Computed values

Within r²SCAN+rVV10//rev-vdW-DF2, the reaction CH3CH(CH3)NCHCHNC(CH3)CH3* → CH3CH(CH3)NCHCHNC(CH2)CH3* + H* on Ni/Si-terminated NiSi(010) (axes b < a < c) (remark: the same calculation in rev-vdW-DF2 missed its lab check) is found to have a forward activation barrier from the adsorbed reactant of 0.92 eV. The reaction Ni* + 2 HCl(g) + 2 PMe3(g) → Ni vacancy holding 2 H + NiCl2(PMe3)2(g) at a top Ni atom (originally bonded to 5 O) on NiO (100) surface, no adsorbates (1.38 nm² cell) was studied in RPBE//r²SCAN+rVV10 (remark: not checked against measurements; another spin state is close in energy), where its overall energy of reaction per atom etched equals -2.50 eV. the reaction in which HO2⁻ in water oxidizes the silicon–silicon bond of the Si model cluster SiH2(SiH3)-SiH3 (1 further explicit water, etchant at 1 mol/L, multistep oxidation) was studied in r²SCAN-D4/SMD//B3LYP-D4 (remark: this method missed its lab check; with so few waters the separated reactants lie too high, so the etchant seems too reactive), where its relative Gibbs energy of the pre-reactive complex (25 °C, separated reactants as zero) equals 22.5 kJ/mol, its free energy of the Si–O bond-forming transition state TS1 relative to the isolated reactants at 25 °C equals 25.1 kJ/mol, its Gibbs energy of the uncleaved intermediate referenced to infinitely separated reactants at 25 °C equals 3.7 kJ/mol, its Gibbs energy at 25 °C of the 2nd TS (forming bond Si–O, breaking bonds Si–Si and O–O) minus that of the separated reactants equals 2.0 kJ/mol and its G_rel of the product complex (25 °C, reference: infinitely separated reactants) equals -493.7 kJ/mol. Within RPBE//rev-vdW-DF2, CH3NCCH2 on the Al/Cu-terminated η2-CuAl(001) surface, with a the longest and b the shortest cell axis (remark: the same calculation in rev-vdW-DF2 missed its lab check on binding energies) is found to have a ΔG of adsorption at 200 °C and a pressure of 10 Pa, harmonic adsorbate model of -0.32 eV, a ΔG of adsorption at 300 °C and a pressure of 10 Pa, harmonic adsorbate model of -0.02 eV and a ΔG of adsorption at 400 °C and a pressure of 10 Pa, harmonic adsorbate model of 0.28 eV. the surface reaction HCOOH_ads → COOH_ads + H_ads on Ru(10-15) with 5.9 × 10¹⁴ cm⁻² of preadsorbed C2H5 (1.35 nm² cell) was studied in harmonic transition-state theory on RPBE//rev-vdW-DF2 (remark: the layer rearranges into a lower form than its reference; the layer rearranges into a higher form than its reference, and a lower one may exist; the layer has a lower arrangement that the search missed; the search may have missed a lower arrangement of the layer), where its log10 of the site-normalized backward rate constant in s⁻¹ at unit coverages, 300 °C equals -1.3. Within collision-limit rate theory on PW6B95-D3(BJ)//ωB97X-D3(BJ), the gas-phase ligand exchange Ni(CH2CHCH2)Cp + Al(N(CH3)2)3 → Ni(N(CH3)2)Cp + Al(CH2CHCH2)(N(CH3)2)2 (remark: not checked against measurements; no saddle was found, and the real rate may be far lower; one step's saddle wasn't found in DFT; needs a change of spin, so may be far slower) is found to have an upper limit of log10 of the reaction rate constant in cm³ per molecule per second (S = 0 pathway, 100 °C, P → ∞) of -22.7, an upper limit of log10 of the reaction rate constant in cm³ per molecule per second (S = 0 pathway, 200 °C, P → ∞) of -19.4, an upper limit of log10 of the reaction rate constant in cm³ per molecule per second (S = 0 pathway, 300 °C, P → ∞) of -17.2 and an upper limit of log10 of the reaction rate constant in cm³ per molecule per second (S = 0 pathway, 400 °C, P → ∞) of -15.7. Within rev-vdW-DF2, SiH3Cl* dissociating into SiH3* and Cl* on Ru/Si-terminated RuSi (CsCl type) (110) precovered with 6.2 CO per square nanometre (0.97 nm² cell) (remark: not checked against measurements; it may split as it lands; the surface itself rearranges) is found to have a reaction energy with each species adsorbed separately of 0.05 eV. Within ωB97M-V//ωB97X-D3(BJ), the gas-phase ion-pair formation e⁻ + Se(OH)(OtBu) → Se(OH)⁻ + OtBu⁺ (rearranged) + e⁻ (remark: not checked against measurements) is found to have a thermochemical reaction threshold ΔE(0 K) of 6.58 eV. Within r²SCAN on r²SCAN+rVV10 geometries, one He atom in glassy SiO_x at x = 1.5 (Si44O66 structural model) (at one cell's bottleneck, in a ring of 7 Si and 6 O atoms, centred 2.16 Å from the nearest atom of the undisturbed glass, closest contact He to O 2.34 Å) (remark: not checked against measurements; the glass is a bond-switching model) is found to have a bottleneck energy of the easiest permeation path through the glass, relative to the permeant in vacuum of 0.35 eV and a bottleneck energy of the easiest diffusion path through the glass, relative to the most stable site of 0.36 eV. Within r²SCAN + Landauer transport, substitutional Ni on the Al site at the Σ7(321)[-111] symmetric tilt grain boundary in CsCl-type RuAl (1.0 solute atoms per nm²) (remark: this method missed its lab check on pure metals' clean boundaries; may not be converged) is found to have an increase in resistance-area product over the clean boundary of 0.040 fΩ m², a specific resistance of 1.16 fΩ m², an average probability of electron reflection of 61.4 % and a Landauer conductance per unit area of 0.5282 ×10¹⁵ S/m². Within r²SCAN with semicore states, an O atom (bonded to 4 In at 2.08 to 2.32 Å) in amorphous oxide of In and Zn in the atomic ratio 2:1 (defect-free, quenched sample 4) (remark: such values missed their lab check; a learned potential made the glass) is found to have a ¹⁷O quadrupole coupling C_Q (eQV_zz/h) of 3.48 MHz. Within HSE06 on r²SCAN geometries, a Ga atom (bonded to 4 O; 3.98 Å from the defect) at an O vacancy (charge 0; the missing O was bonded to 3 Ga; nearest metals Ga at 1.2 Å, Ga at 1.7 Å, Ga at 2.6 Å, Ga at 3.1 Å and Ga at 3.1 Å) in amorphous Ga-Zn oxide (Ga:Zn = 5:1) (remark: such values missed their lab check; a learned potential made the glass; includes a lasting rearrangement of the glass) is found to have a C_Q(⁷¹Ga) of 8.6 MHz. Al on Hf's site next to La on Hf's site in HfZrO4 in Pc (polar orthorhombic phase, Hf and Zr in alternate (001) planes, charge -2, atom: O with 2 Zr at 2.02 to 2.19 Å and 1 Hf at 2.05 Å, 2.9 Å from the defect) was studied in r²SCAN ΔSCF (remark: such values missed their lab check), where its O 1s XPS chemical shift vs. the equivalent site in the defect-free crystal equals -1.07 eV, its ΔEB(O 1s) relative to the perfect-crystal O site average equals -0.84 eV, its O 1s initial-state CLS vs. the equivalent site in defect-free bulk equals -1.01 eV and its core-hole screening component of the oxygen 1s XPS chemical shift vs. the same crystallographic site in the defect-free crystal equals -0.06 eV. wurtzite GaN with Li on 12.5% of the cation sites and P on 12.5% of the cation sites (stress-free, one quasi-random Ga36Li6P6N48 cell, uniform polarization reversal through the layered hexagonal structure) was studied in DFT (LDA) (remark: not checked against measurements), where its polarisation switching barrier equals 341.7 meV per formula unit and its energy of the switched state referenced to the as-built state, dopants staying on the same sites equals 46.9 meV per formula unit. fcc Au Σ7 (321)[-111] symmetric tilt GB with Tl substituted for Au (one Tl atom per 0.32 nm² of boundary, pulled along its normal at 0 K with the lateral lattice held, 44-site bicrystal 5.1 Å across at its narrowest with boundaries 12 Å apart, strain counted from the clean bicrystal's length, tension positive) was studied in DFT (r2SCAN) (remark: not fully relaxed; a rearranged structure's, as it has already given way in part), where its normal stress at 21% elongation equals 4.4 GPa. The reaction CH3* + H* → CH4(g) (recombinative desorption) at two bonded surface atoms (In-CH3 and P-H) on otherwise clean InP(110) surface (1.47 nm² cell) was studied in r²SCAN+rVV10 (remark: not checked against measurements), where its energy of reaction to the separated products equals -0.09 eV, its reaction energy, final state = products on the surface before desorption equals -0.31 eV and its desorption energy of the volatile product equals 0.22 eV.